First-principles data

[r²SCAN + SOC] Na4CdSi2Se6 (space group C2): r2SCAN gap with the coupling = 2.78 eV
[r²SCAN + SOC] CdGeAsP (space group Cc): r2SCAN gap with the coupling = 0.63 eV
[r²SCAN + SOC] C₁₈H₂₀N₄O₆ (space group No. 2): r2SCAN gap with the coupling = 2.54 eV
[r²SCAN + SOC] RbNaCd₃O₄ (space group No. 8): r2SCAN gap with the coupling = 0.87 eV